Simulation summary

Q: What does r²SCAN with HSE06 band edges give for O vacancy in Sr2Zr7O16 (space group R-3) (site 6c at 0 0 0.43) (remark: further charges may be stable)?
A: The full width at half maximum of the emission band at 300 K for hole capture at charge 0 is 0.61 eV.